Calculated properties

RPBE//r²SCAN+rVV10 run on 4H polytype SiC(11-20), adsorbed H coverage 29.8 nm⁻² on the initially clean surface, reaction H(g) → H(surface), surface unit cell of 1.07 nm² (remark: r2SCAN+rVV10 missed its lab check on metals; a rebuilt layer, which a real surface needn't reach) finished: mean reaction energy (from zero up to this coverage) = -2.83 eV
r2SCAN run on amorphous InGaZnO4, Ga atom (bonded to 4 O; 3.54 Å from the defect) at an O vacancy holding one H (charge -1; as H on metal; the missing O was bonded to 1 In and 2 Ga; nearest metals Ga at 1.7 Å, Ga at 1.8 Å, In at 2.4 Å, Zn at 2.8 Å and Zn at 3.2 Å) (remark: not checked against measurements; a learned potential made the glass; metals trap two of the electrons, and in HSE06 such forms are almost never as stable as charge +1; without the cell's charged background, about 0.2 eV higher per unit of positive charge; with the core hole its sign may differ) finished: initial-state Ga 1s binding-energy shift (relative to its element's mean in the defect-free film) = -0.07 eV, initial-state Ga 1s binding-energy shift (relative to the same atom without the defect) = -0.01 eV
r2SCAN run on cubic Nb3Al (triniobium aluminide) in Pm-3n, #223, freestanding NW (wire axis ∥ [110], D = 0.92 nm), 28 atoms per unit cell, composition Al7Nb21 (remark: magnetic here, unlike the bulk, perhaps spuriously) finished: mean change in bond length on relaxing from the ideal cut = -2.9 %, largest distance between nuclei across the wire = 8.4 Å
RPBE ΔSCF on r²SCAN+rVV10 geometries run on pristine RuAl(110), O atom (bonded to C, and to Ru of the surface; one of 2 alike) of intact adsorbed dicobalt hexacarbonyl tert-butylacetylene, at a coverage of 1.00/nm² (remark: not checked against measurements; partly dissociated, with a bond stretched by over 18%; at best metastable, as a reacted form is lower) finished: core-level O 1s binding-energy shift (relative to O bonded to C in gaseous CCTBA, after adding the adsorbate-free surface's work function) = -3.92 eV
r²SCAN ΔSCF on r²SCAN+rVV10 geometries run on pristine TiN(100), C atom (in C5H5; bonded to H and 2 C; C-C 1.41 Å) of reacted NiCp2 (split into C5H5Ni (on N) and C5H5 (on Ti)), at a coverage of 0.86/nm² (remark: its lab check passed, but had no case like this; other products may be lower) finished: core-level C 1s binding energy (from the Fermi level, calibrated to one measured line) = 284.25 eV
rev-vdW-DF2 run on splitting of the adsorbed aluminum acetylacetonate complex Al(acac)I2 into surface-bound Al(acac)I and I species on IrAl(110) terminated by a mixed Al–Ir plane, acac: acetylacetonate (remark: this method missed its lab check) finished: activation barrier from the adsorbed reactant = 0.09 eV, energy of the transition state relative to the gas-phase reactant = -2.37 eV
r²SCAN+rVV10 on rescaled PBEsol geometries run on cubic Cu (copper) in Fm-3m, #225, zinc impurity atom on the (100) facet, non-reconstructed (9 -1 1) slab, steps ∥ [011], 11.4 Å terraces, 7.6 Å of step per Zn atom, E = 0 for Zn occupying a first-layer Cu lattice site at the terrace center (remark: not checked against measurements) finished: site energy (in place of a step-edge Cu atom) = -0.02 eV, site energy (in place of a top-layer Cu atom at the step's foot) = 0.12 eV, site energy (attached to the step as an adatom, with the extra Cu atom at the bulk's energy) = 0.16 eV, site energy (as an adatom on the terrace, with the extra Cu atom at the bulk's energy) = 0.60 eV
rev-vdW-DF2 run on Rh(C2H4)2* ⟶ Rh(C2H4)* + C2H4* on Al/Rh-terminated RhAl(110) with an Al(CH3) areal density of 4.0 per nm², 1.01 nm² surface supercell (remark: this method missed its lab check on clean surfaces' barriers) finished: energy of the transition state less that on the clean surface, both relative to the gas = -0.37 eV
RPBE on r²SCAN+rVV10 geometries run on Pca2_1 Hf0.5Zr0.5O2(111) ferroelectric capacitor with Pt(111) electrodes under short-circuit boundary conditions, 6 cation planes thick, ordered alloy, fcc Pt strained to fit the film, abrupt single-domain model, polarization counted from cubic fluorite, with Y in place of all the outermost cations and 1/2 O removed for each outermost cation at its top interface, polarized away from the top interface (remark: not checked against measurements; an electrode reconstructed in the reference capacitor) finished: shift of the top interface's electron barrier from the stoichiometric interface's = 0.94 eV
HSE06 ΔSCF run on a-HfO2/a-InGaZn4O7 stack, O atom (bonded to 1 O at 1.44 Å, 1 In at 2.13 Å and 1 Hf at 2.34 Å; bonded to the added In; 1.3 Å into the amorphous HfO2 from the interface) at In on Hf's site (charge +1; 0.6 Å into the amorphous HfO2 from the interface) in a stack (remark: atoms' shifts narrowly missed their lab check; one small model of the interface; includes a wider rearrangement of the stack) finished: core-level O 1s binding-energy shift (relative to the same atom without the defect) = 2.91 eV
r²SCAN-D4/SMD//B3LYP-D4 run on aqueous-phase rupture of the Si–O linkage by H3PO4 in tin silicate modeled as the cluster Si(OH)3-OSn(OH)3, microsolvated by 3 extra waters, 1 mol/L etchant, associative route (remark: this method missed its lab check; includes the metal's uptake of water; the metal may hold too few waters; forms with a further bridge, which can be much lower, were left out) finished: Gibbs energy of the fourth intermediate relative to the separated reactants (adduct, 25 °C) = -9.2 kJ/mol
LAK on r²SCAN geometries run on cubic In2O3 (space group Ia-3) in which Ta replaces 1.56% of the In atoms (4.8×10²⁰ cm⁻³), neutral dopant in a periodic supercell, site coordinated by 6 O, undoped r2SCAN lattice parameters, site symmetry 2, without SOC (remark: the same calculation in HSE06 missed its lab check; another form is close in energy, and other methods may prefer it) finished: calculated change in the band gap on doping (between the host-like band edges) = 0.026 eV
PBEsol run on Si0.5Ge0.5(100), with OH on each dimer's Si and H on its Ge, on alternate sides of the row, band of the Ge-H stretch of GeH bonded to Ge and two Si (one mode per cell) at the reacting site before the step O-H* + Hf(NMe2)4 → O-Hf(NMe2)3* + HNMe2, 1.2 nm² cell (remark: one random arrangement of the alloy) finished: harmonic wavenumber = 1978 cm-1
harmonic transition-state theory on optB88-vdW//rev-vdW-DF2 run on reaction MoCp2Cl2* → Mo(cyclo[CCHCHCHCH])CpCl2* + H* on Mo(110) precovered with 3.4 C2H5 per nm², 1.75 nm² surface supercell (remark: the same calculation in rev-vdW-DF2 missed its lab check on clean surfaces' barriers; any barrier to entering the layer is left out; may be too fast, as any rise to the separated fragments isn't counted; further bonds break past the saddle) finished: log10 of the reaction probability per collision from the gas (300 °C, if the layer doesn't block it) = 0.0
r2SCAN run on orthorhombic HfSi2 (hafnium disilicide) in Cmcm, #63, C49 structure, axes c < a < b, in shear on (010) along [001], other stresses relaxed finished: stiffness of the softest long-wavelength acoustic wave (at 17.5% shear strain) = 0.6 GPa
RPBE on r²SCAN geometries run on cubic TaC (tantalum monocarbide) in Fm-3m, #225, carbon-site iridium (remark: not checked against measurements) finished: solution energy (against bulk Ir and diamond) = 4.82 eV